Compound, Space group, Case, Theory, Remark, Result, measured
monoclinic Sn2Ni3Au2, Cm, under uniaxial strain of -1.6% in the [010] direction, PBE, -, "density of states within about 0.2 eV of the Fermi level 0.650 states/eV per atom; energy relative to the unstrained cell 0.989 meV/atom; uniaxial stress, positive in tension -1.127 GPa", -
rhombohedral tantalum disulfide (TaS2), R-3m, -, LDA (VWN)+SOC, -, density of states within about 0.2 eV of the Fermi level 0.500 states/eV per atom; mean Fermi velocity 5.216 10⁵ m/s, -
Ba2ZrTiO6, P4/mmm, -, SevenNet-l3i5 (machine-learned potential), -, bulk modulus 155 GPa, -
WC-type MoN, P-6m2, -, PBEsol, -, density 9.240 g/cm³; mean distance to the nearest neighbour 2.165 Å; lattice constant a 2.843 Å; lattice constant c 2.824 Å; shortest distance from Mo to another atom 2.165 Å, "a = 2.86, c = 2.8 Å (Bh (WC type)); MoN (hexagonal): density 9.18 g/cm³ (theoretical density)"
rhombohedral Al2CTe, R3m, sheared by +4.5% between the [1-100] and [0001] axes, HSE06, -, calculated smallest direct gap 1.072 eV, -
monoclinic Cu5Ni3, P2/m, ε_biax = +1.5% in the (010) plane, SevenNet-0 (machine-learned potential), -, volume 11.6 Å³/atom, -
L12 Pb3La, -, -, PBEsol, doubtful, mean Fermi velocity 5.247 10⁵ m/s, -
monoclinic Ti7ZrN8, P2/m, under uniaxial strain of +2.4% in the [001] direction, AM05, -, calculated band gap 0.00 eV, -